Q: What does DFT-HSE06 give for Ag₂CuSbSe₄ (I4̄)?
A: The theoretical Eg is 0.54 eV.

Task: estimate the DFT-r2SCAN result for CsIF₆ (R3̄).
Answer: formation energy from the elements -2.07 eV atom⁻¹

Task: estimate the vdW-DF-cx result for Cu₃S (Cmcm) (remark: doubtful: it includes the strain energy of another functional's geometry).
Answer: formation energy from the elements 0.03 eV atom⁻¹

Task: estimate the DFT-r2SCAN result for SnZn₃Se₂Te₂ (Amm2) (remark: without LO-TO splitting).
Answer: top zone-centre optical mode 216 cm-1

Task: estimate the DFT-PBEsol result for SrIrPdGa₂ (I4̄m2).
Answer: C33 125.3 GPa, C44 50.84 GPa, direction-averaged Drude plasma frequency 4.310 eV, basal-plane Drude plasma energy ħω_p 3.844 eV, Drude ħω_p (c-axis component) 5.116 eV and directionally averaged resistivity–mean free path product 15.72 10⁻¹⁶ Ω m²

Task: estimate the SG4 result for PtSe₆Br₂ (P1̄) (remark: doubtful).
Answer: average high-frequency dielectric constant 8.651 and isotropically averaged refractive index n(λ → ∞) 2.941

Q: What does DFT-PBEsol give for FeNiCu₂ (P4mm) (remark: without LO-TO splitting)?
A: The top zone-centre optical mode is 289 cm-1.

Q: What does vdW-DF2 give for TiWCu (I4mm)?
A: The formation energy from the elements is 0.21 eV atom⁻¹.

Q: What does DFT-r2SCAN give for Ca4Au4As3P (Fmm2)?
A: The density is 7.468 g/cm^3, the ⟨dNN⟩ is 2.708 Å, the lattice parameter a is 8.257 Å, the b-axis length is 8.657 Å, the lattice parameter c is 14.98 Å and the avg. distance from As to its 3 NNs is 2.532 Å.

Q: What does DFT-HSE06 give for TiCoAl (I4mm)?
A: The cell volume per atom is 13.3 Å³/atom.

Task: estimate the optB88-vdW result for Ta₂CSb (P6₃/mmc).
Answer: formation energy from the elements -0.30 eV atom⁻¹

Task: estimate the DFT-r2SCAN result for HfRhCuSi2 (F222).
Answer: DOS near EF (about ±0.4 eV) 0.412 states/eV per atom and highest Γ-point phonon frequency of the simulation cell 530.2 cm-1

Task: estimate the DFT-PBEsol result for rock-salt NaCl (Fm-3m).
Answer: highest Γ-point phonon frequency of the simulation cell 171.1 cm-1

Task: estimate the optB88-vdW result for Hf3TiC2Ge2 (P3m1).
Answer: formation energy from the elements -0.87 eV atom⁻¹

Task: estimate the rVV10 result for NO₂ (Im3̄) (at 4 GPa).
Answer: theoretical min. direct gap 2.540 eV

Task: estimate the DD-r2SCANH result for AlB2N3 (Cm) (at 16 GPa).
Answer: theoretical Eg 4.63 eV

Task: estimate the DFT-r2SCAN result for SnZrICl₅ (P1).
Answer: average high-frequency dielectric constant 4.091 and isotropically averaged refractive index n(λ → ∞) 2.023

Q: What does DFT-r2SCAN give for HfSnGe₂O₈ (Pmmm)?
A: The frequency of the lowest Γ-point optical mode (negative values denote imaginary frequencies) is 88.25 cm-1.

Task: estimate the DFT-PBEsol result for ZnHfN₂ (P3m1) (+3% uniaxial strain along [0001]).
Answer: cell volume per atom 12.1 Å³/atom

Q: What does rVV10 give for InGaS₃ (P2₁/m) (remark: doubtful)?
A: The electron effective mass is 0.19 m_e.

Q: What does rVV10 give for HfSn2S6 (R-3) (at 1 GPa)?
A: The frequency of the lowest Γ-point optical mode (negative values denote imaginary frequencies) is 12.82 cm-1.

Task: estimate the SevenNet-l3i5 (machine-learned potential) result for CuAl₂Si (P6₃/mmc) (remark: doubtful: it relaxed to a cell whose proportions differ from the given one's by over 8%).
Answer: C44 7.51 GPa, polycrystalline Poisson's ratio ν (Hill average) 0.446, longitudinal wave speed cL in a polycrystal 4.485 km/s, shear sound speed (polycrystalline) 1.401 km/s and Debye characteristic temperature from elastic data 189.2 K

Task: estimate the HSE06+BSE result for RbKLi2Se2 (P4mm).
Answer: refractive index at 589 nm including excitonic effects 2.329

Task: estimate the DFT-r2SCAN result for BeZn₃Te₄ (I4̄2m) (+2% biaxial strain in the (001) plane, other dimensions held).
Answer: static εr 10.5